First-principles data

* α-cristobalite SiO2(101) slab with single (Q3) silanols at a coverage of 4.9 nm⁻², O atom (bonded to W; one of 2 alike) of intact adsorbed WO2Cl2, adsorbed at an areal density of 0.61/nm²: r2SCAN+rVV10 length of the O–W bond 1.69 angstrom, height above the topmost non-hydrogen atom of the adsorbate-free surface 3.3 angstrom
* hydroxylated cubic bixbyite In2O3(111) (3.4 bridging OH/nm²), C atom (in C5H7O2; bonded to O and 2 C; one of 2 alike) of reacted acetylacetone (enol) (split into C5H7O2 (on In) and H (on O)), adsorbed at an areal density of 0.56/nm²: PBEsol ΔSCF on r2SCAN+rVV10 geometries (remark: other products may be lower; less sure, as electrons probably drifted into a level that the hole pulls down) C 1s binding energy (referenced to the vacuum level of the adsorbate-free surface, calibrated to one measured line) 291.28 eV
* Si dangling bond (backed by one Ge, one O and one Si) with P in place of the Si near the interface of SiO2 on Si0.5Ge0.5(001) strained to Si, 0.7 Å from interface 2 on the Si0.5Ge0.5 side: hybrid DFT (HSE06) (remark: one site in one model; not checked against measurements) passivation reaction energy (negative if exothermic) exchanging atoms with black P and Si (Fermi level at mid-gap of Si0.5Ge0.5) -0.25 eV
* 3C-SiC in F-43m, Cu on Si's site, 3C polytype, charge -1, spin 1, about C3v symmetry, nucleus: Cu with 4 C at 1.99 to 2.02 Å, part of the defect and with the most spin: r2SCAN on HSE06 geometries (remark: transition-metal guests' couplings missed their lab check; the orbital term is left out, and may be large) ⁶³Cu anisotropic hyperfine constant b (A∥ = a + 2b) -46.2 MHz